DFT results

Calculations on As substituting for Te (site 3 of 3) in a sheet of HfZr2Se3Te3 (1 in 9) with optB88-vdW yield a density of states within about 0.4 eV of the Fermi energy of 0.176 states/eV per atom.